First-principles data

magnesium monoxide, H interstitial, charge 0, spin 1/2, about Td symmetry, nucleus: Mg with 6 O at 2.06 to 2.11 Å, 3.51 Å from the atom with the most spin, mean of 12 alike / HSE06 (remark: this charge is never the stable one; the isotropic part lacks core polarization) / ²⁵Mg HFC principal component Aii (smallest in magnitude): -0.39 MHz / intermediate-magnitude principal value of the ²⁵Mg hyperfine tensor: -0.49 MHz / largest-magnitude principal value of the ²⁵Mg hyperfine tensor: -0.90 MHz